GGA-PBEsol predicts that a (010) film of TaW3 (about 9 Å thick ({110} on the underlying cubic axes), with Ti for the outermost Ta) has a workfunction of 4.75 eV. HISS gives the NiPd₅ (101) surface in P4/mmm (10.6 Å slab) a workfunction of 4.62 eV. HISS predicts that the PdRu₄Si₅ (110) surface in P4/mmm (4.1 Å slab) has a workfunction of 4.82 eV. GGA-PBEsol predicts that the (100) surface of Ti6IrCo in I4/mmm (10.6 Å film) has a workfunction of 4.10 eV. HSE06+D3(BJ) gives a sheet of Pd5SnSe2 in I4/mmm (2 layers) a workfunction of 5.11 eV. r2SCAN meta-GGA predicts that the Sc₃Se₂S (100) surface in Immm (5.6 Å slab) has a workfunction of 2.93 eV. DFT-LDA gives the SnTa₈ (110) surface in I4/mmm (20.8 Å slab) a workfunction of 4.64 eV. r2SCAN meta-GGA gives the Al₂Co₃W (110) surface in P4/mmm (3.9 Å slab) a workfunction of 4.73 eV.